Calculated properties

Task: estimate the HSE06 ΔSCF on r2SCAN+rVV10 geometries result for a Cl atom (bonded to Sn; Cl-Sn 2.39 Å; one of 2 alike) of intact adsorbed SnCl4 on a-Al2O3 with OH coverage of 7.2 nm⁻² (coverage 0.90 per nm²) (remark: not checked against measurements; one small patch, and a learned potential made the glass; the surface is metastable, as it has a lower form).
Answer: Cl 2p3/2 binding energy shift relative to Cl bonded to Sn in gas-phase SnCl4 -2.41 eV

Q: What does PBEsol ΔSCF on r2SCAN+rVV10 geometries give for a Cl atom (bonded to Si, and to Ru of the surface) of intact adsorbed SiMe2Cl2 on Ru(0001)-(2×2) with 0.25 ML of O in hcp sites (coverage 0.99 per nm²) (remark: not checked against measurements; at best metastable, as a reacted form is lower)?
A: The core-level Cl 2p3/2 binding-energy shift (relative to Cl bonded to Si in gaseous SiMe2Cl2, after adding the adsorbate-free surface's work function) is -0.89 eV.

Task: estimate the PBEsol ΔSCF on r2SCAN+rVV10 geometries result for a Cl atom (bonded to B, and to Hf of the surface; one of 2 alike) of intact adsorbed BCl3 on pristine monoclinic HfO2(-111) (coverage 0.76 per nm²) (remark: not checked against measurements).
Answer: Cl 2p3/2 binding energy shift relative to Cl bonded to B in gas-phase BCl3 -2.65 eV

Task: estimate the PBEsol ΔSCF on r2SCAN+rVV10 geometries result for a Cl atom (bonded to Hf; accepting an H bond from O; one of 4 alike) of intact adsorbed HfCl4 on α-cristobalite SiO2(101) with OSiMe3 and OH coverages of 2.4 and 2.4 nm⁻² (coverage 0.61 per nm²) (remark: not checked against measurements; one of several forms of this termination).
Answer: Cl 2p3/2 binding energy shift relative to Cl bonded to Hf in gas-phase HfCl4 -2.05 eV